When B3 Ba3 Li1 N6 Sr1 [R-3m, rhombohedral] is calculated with HSE06, the CBM effective mass is 0.38 mₑ.
We ran r2SCAN on Hf3TiS8 [R-3m] and found that its CBM effective mass is 0.34 mₑ.
We ran LDA on O2 Sr1 Tl2 [R-3m, rhombohedral] and found that its CBM effective mass is 0.24 mₑ.
We ran r2SCAN+D3(BJ) on Ag2 I6 Te1 [R-3, rhombohedral] and found that its CBM effective mass is 1.55 mₑ.